[PBEsol] orthorhombic Ge1 Si3 Ti1 V1 (C222): density of states N(E) averaged over approximately E_F ± 0.4 eV = 0.368 states/eV per atom